PdSn6Bi2 [P31m, #157], substitutional Cd on the Bi site (Cd_Bi), 1-in-6 replacement; DFT-PBEsol; substitution energy -0.01 eV